First-principles data

## Ba$_{2}$AgAuTe$_{2}$F$_{2}$ [P-4m2]
rSCAN results
remark: doubtful: it includes the strain energy of another functional's geometry
energy of formation: -2.11 eV/atom

## MgTlO$_{6}$Br [P-31c]
r2SCAN-L results
calculated band gap: 0.00 eV

## C10H8BCl2N2 [P-1], at 1 GPa
r2SCAN0 results
calculated smallest direct gap: 1.081 eV

## VRh$_{7}$ [P-6m2]
DFT (r2SCAN) results
density of states within about 0.2 eV of the Fermi level: 1.144 states/eV per atom
shear modulus (Hill average): 120.9 GPa
Young's modulus (Hill average): 317.0 GPa
elastic constant C11: 469.2 GPa
elastic constant C12: 181.2 GPa
elastic constant C13: 177.0 GPa